compound, system, theory, pre-kick mean F-Ti bond length to the surface [Å], Bader partial charge on the recoil fluorine atom before it is kicked [e], mean Bader charge ⟨q_Ti⟩ of its bonding partners before the recoil [e]
"TiN(111), with a full layer of F in the places of the next N", "recoil ejection of F from the surface, kick along the outward normal to the F atom, which has 3 F-Ti bonds to the surface and lies 0.02 Å below the highest atom, 0.93 nm² cell at 0 K", r²SCAN, 2.13, -0.78, 1.74